First-principles data

| compound | space group | case | method | remark | result |
|---|---|---|---|---|---|
| CaMnBi2 | I-4m2 | uniaxial [100] strain of +1.5% | PET-OMat-S (machine-learned potential) | - | energy relative to the unstrained structure 0.927 meV/atom; uniaxial stress (tension positive) 0.764 GPa |
| ordered Cd0.5Mg0.5S0.5Se0.5 | P3m1 | +0.75% (0001) biaxial strain | PBE | - | lowest zone-centre optic mode frequency (negative when imaginary) 49.91 cm^-1; direction-averaged optical dielectric constant 5.315; static refractive index n(0) averaged over directions 2.305 |
| ZrSi5N8 | Pm | - | GFN1-xTB (tight binding) | - | transverse acoustic velocity vT in polycrystalline form 3.930 km s⁻¹; θD from elastic constants 574.1 K |
| ordered MgTe0.25Se0.75 | R3m | -3% biaxial strain in (0001), no Poisson relaxation | LDA | - | electron effective mass m* 0.17 m_e |
| Sr2TiSnO6 | I4/m | uniaxial [001] strain of +1.5% | PBEsol | - | electron effective mass m* 0.60 m_e |
| Ag2ZnPbS4 | I-42m | - | PBE | doubtful | D(E) averaged from about 0.2 eV below to about 0.2 eV above EF 0.251 states/eV per atom |
| ordered Ba0.5Sr0.5NbO3 | P4/mmm | 10 GPa | SevenNet-0 (machine-learned potential) | - | volume 13.3 Å³ per atom |
| GaAl2AsSb2 | P3m1 | -2% (11-20) biaxial strain | PBE | - | a 4.238 Å; c-axis lattice parameter 10.29 Å; density 4.516 g cm⁻³; nearest-neighbor distance averaged over all atoms 2.554 Å; minimum distance from Ga to its nearest neighbors 2.616 Å; maximum first-shell Ga–neighbour separation r_max 2.641 Å |
| K2TaSbO6 | P4/mmm | - | HSE03 | - | calculated band-gap energy 1.58 eV |
| Mn3CoNi8 | Pmmm | - | PBEsol | - | calculated band-gap energy 0.00 eV |
| TaZn2 | Fd-3m | - | revPBE | - | volume 15.2 Å³ per atom |
| anatase TiO2 | I41/amd | at 3 GPa | PBEsol | - | volumetric change -1.627 % |